We ran r²SCAN on a defect complex of an O vacancy and 2 N substituted for 2 adjoining O in the vicinity of the a-SiO2–a-InGaZnO4 interface (structural model 2) (depth in a-InGaZnO4 = 1.3 Å, relative to interface 2) (remark: one site in one model; shallow levels aren't counted; a nearby site is lower; a lower state of another sort isn't counted; the defect moves or rebonds away from this site; includes a wider rearrangement of the stack) and found that its thermodynamically stable charge state with EF at the valence band maximum of amorphous InGaZnO4 is 4 e and its stable charge q with the Fermi energy at the amorphous InGaZnO4 conduction-band edge is 0.00 e.